Simulation summary

Crystal, Symmetry, Case, Method, Result
Cd2SiS4, No. 121, +1% uniaxial strain along [100], vdW-DF3-opt1, ΔE vs. the undeformed cell 0.204 meV/atom; uniaxial normal stress (compression negative) 0.281 GPa
In4P3Sb, No. 38, "+1.5% biaxial strain in the (100) plane, other dimensions held", DFT-PBEsol, ΔE vs. the undeformed cell 5.213 meV/atom; mean in-plane stress σ∥ (positive = tensile) 1.956 GPa
HgZn3S2Se2, No. 6, +3% uniaxial strain along [100], DFT-r2SCAN, ΔE vs. the undeformed cell 6.409 meV/atom; uniaxial normal stress (compression negative) 3.032 GPa
3R-LaCuO2, -, +1.2% biaxial strain in the (0001) plane, DFT-PBEsol, ΔE vs. the undeformed cell 2.706 meV/atom; mean in-plane stress σ∥ (positive = tensile) 2.022 GPa